First-principles data

Cu (Fm-3m), cleavage through a sheet of interstitial N in the (100) plane, 3.92 N per nm² or 1 per 4 primitive cells of the plane, neutral cell, cut between atomic planes 1.79 Å apart; r2SCAN+rVV10 on r2SCAN geometries (remark: not checked against measurements); change in rigid work of separation per N atom relative to the pure crystal -1.49 eV; critical stress σc for rigid cleavage, estimated at the r²SCAN peak-stress opening 20.6 GPa; relative change in cohesive strength vs. the pure crystal (estimated at the r2SCAN peak-stress separation) -18.5 %